With PBEsol, we obtain for CdZnSi2O6 (space group R3) an electron band mass of 0.32 m0.

With PBE, we obtain for Ca3ZnO4 (space group Imm2) a ΔE_f of -2.47 eV per atom.

With r2SCAN, we obtain for elpasolite Cs2LiYCl6 (space group Fm-3m) (+2% uniaxial strain along [110], other dimensions held) a static dielectric constant of 10.7.

Calculations on Sn4S5Se3 (space group Cm) (Cm order with 33% unlike pairs) with PBE+D3(BJ) yield an atomic volume of 23.7 Å³/atom.